At the r²SCAN on r²SCAN+rVV10 geometries level, an O vacancy at the 180° domain wall on (100) in polar orthorhombic (Pca2₁) ZrO2 (with the tetragonal pattern reversed and the polar layers in register, charge 0, defect at (0.25, 0.75, 0.25) of the non-polar parent's cell, 3-fold O site, one defect per 51 Å² of wall, wall moving with oxygen crossing the cation plane) (remark: not checked against measurements; the wall slides freely from some places) shows a highest overall climb for the wall to pass the defect (easier direction) of 0.421 eV and a highest overall climb for the wall to pass the defect (harder direction) of 0.457 eV.